DFT results

- Ca$_{7}$ZrN$_{6}$ [Ibam, #72]: r2SCAN mean atomic volume 17 A^3/atom